| formula | symmetry | system | theory | remark | mean distance d_avg of the 4 nearest atoms from the Ag site [Å] |
|---|---|---|---|---|---|
| intermetallic AuAg₄ | No. 68 | keeping the AuSn₄ lattice | DFT-r2SCAN | doubtful: a control may not isolate what it is meant to, or may not be quite as described | 2.886 |